DFT results

[RPBE] B on the Si site at the (011) twin boundary in C54 TiSi2, area per solute 1.13 nm², axis convention a < b < c (remark: not checked against measurements): segregation energy from a substitutional site in bulk TiSi2 (negative if bound) (most stable site) = -0.55 eV
[DFT (PBEsol)] S substituting for Si at the metastable form of the coincidence interface of C54 TiSi2(001) with N-terminated TiN(111), 1 solute atom/1.38 nm², supercell matching 7:19 surface cells, rotation θ = 4.2°, ε(TiN) = -3.1%, -3.6%, with a < b < c (remark: not checked against measurements; an idealized interface, with no sites tried inside the TiN; the clean interface may be only metastable): segregation energy from a substitutional site in bulk TiSi2 (negative if bound) (most stable site) = -0.82 eV